DFT results

Calculations on an O atom (in C2H6OSSb; bonded to C and Sb; accepting an H bond from O) of the adsorbed product of the step O-Sb(OEt)2* + H2S → O-Sb(OEt)(SH)* + EtOH (earlier: Sb(OEt)3 binds at O-H and loses OEt as EtOH) on α-cristobalite SiO2(101) with 4.9 single silanols per nm² (coverage 0.61 per nm²) with r²SCAN ΔSCF on r²SCAN+rVV10 geometries (remark: its lab check passed, but had no case like this; the product may have lower forms; less sure, as electrons probably drifted into a level that the hole pulls down) yield an O 1s BE (vs. E_vac of the adsorbate-free surface, one-point calibration to experiment) of 537.28 eV, an O 1s core-level shift with respect to the substrate line of -0.70 eV and an O 1s core-level shift from the substrate line (final-state part only) of -0.74 eV.

Calculations on a surface O atom (bonded to H and 2 Hf, and to Hf of the adsorbate; level with the adsorbate-free surface's top heavy atom) beside the adsorbed product of the step O-Hf(C5H5)(NMe2)2* + H2O → O-Hf(C5H5)(NMe2)(OH)* + HNMe2 (earlier: HfCp(NMe2)3 binds at O-H and loses NMe2 as HNMe2) on hydroxylated monoclinic HfO2(001), with 7.6 bridging OH per nm² (coverage 0.95 per nm²) with r²SCAN ΔSCF on r²SCAN+rVV10 geometries (remark: its lab check passed, but had no case like this; the product may have lower forms) yield an O 1s BE (vs. E_vac of the adsorbate-free surface, one-point calibration to experiment) of 537.36 eV, an O 1s core-level shift with respect to the substrate line of 2.06 eV, a ΔBE_initial(O 1s) vs. substrate peak of 1.14 eV and an O 1s core-level shift from the substrate line (final-state part only) of 0.92 eV.

Calculations on a surface O atom (bonded to 3 Al, and to In of the adsorbate; 0.1 Å below the adsorbate-free surface's top heavy atom; one of 3 alike) beside intact adsorbed InCl3 on clean (0001)-oriented α-Al₂O₃ surface (coverage 0.73 per nm²) with PBEsol ΔSCF on r²SCAN+rVV10 geometries (remark: its lab check passed, but had no case like this) yield an O 1s BE (vs. E_vac of the adsorbate-free surface, one-point calibration to experiment) of 536.25 eV and an O 1s core-level shift with respect to the substrate line of 0.79 eV.

With HSE06 ΔSCF on r²SCAN+rVV10 geometries, we obtain for a surface O atom (bonded to Ti, and to Si of the adsorbate; accepting an H bond from O; 0.1 Å above the adsorbate-free surface's top heavy atom) beside the adsorbed product of the step O-H* + Si2Cl6 → O-Si(SiCl3)Cl2* + HCl (SiCl3 = trichlorosilyl) on hydroxylated anatase TiO2(001), with 4.7 terminal OH per nm² (coverage 0.78 per nm²) (remark: its lab check passed, but had no case like this; the real surface's full reconstruction is left out; the product may have lower forms) an O 1s BE (vs. E_vac of the adsorbate-free surface, one-point calibration to experiment) of 536.76 eV and an O 1s core-level shift with respect to the substrate line of 1.00 eV.

Calculations on a surface O atom (bonded to 2 H and 2 La; donating an H bond to F, donating an H bond to O; 0.1 Å above the adsorbate-free surface's top heavy atom) beside reacted HF (split into F (on La) and H (on O)) on hydroxylated (0001) slab of hexagonal La₂O₃ (OH coverage: 10.0 nm⁻²) (coverage 0.83 per nm²) with HSE06 ΔSCF on r²SCAN+rVV10 geometries (remark: its lab check passed, but had no case like this; one of several forms of this termination; the surface is metastable, as it has a lower form; other products may be lower; a little less sure, as it converged slowly) yield an O 1s BE (vs. E_vac of the adsorbate-free surface, one-point calibration to experiment) of 536.25 eV.

Calculations on a surface O atom (bonded to 3 Zr, and to Zn of the adsorbate; 0.3 Å below the adsorbate-free surface's top heavy atom) beside the adsorbed product of the step ZnEt* → Zn* + Et* (earlier: ZnEt2 dissociates at its bond to Et) on bare monoclinic ZrO2(-111) (coverage 0.75 per nm²) with HSE06 ΔSCF on r²SCAN+rVV10 geometries (remark: its lab check passed, but had no case like this; the product may have lower forms) yield an O 1s BE (vs. E_vac of the adsorbate-free surface, one-point calibration to experiment) of 535.35 eV and an O 1s core-level shift with respect to the substrate line of 0.17 eV.

Calculations on a surface O atom (bonded to Zn, and to Sn of the adsorbate; 0.7 Å above the adsorbate-free surface's top heavy atom) beside the adsorbed product of the step O-H* + Sn(tBu)(NMe2)3 → O-Sn(tBu)(NMe2)2* + HNMe2 on (0001) face of wurtzite-structure ZnO after hydroxylation, carrying 5.6 OH bridges per nm² (coverage 0.92 per nm²) with PBEsol ΔSCF on r²SCAN+rVV10 geometries (remark: its lab check passed, but had no case like this; the slab has an unscreened polarization field; the slab's own field lowers the top's lines by roughly 0.2 eV against the substrate's; the product may have lower forms) yield an O 1s BE (vs. E_vac of the adsorbate-free surface, one-point calibration to experiment) of 532.29 eV and an O 1s core-level shift with respect to the substrate line of -1.24 eV.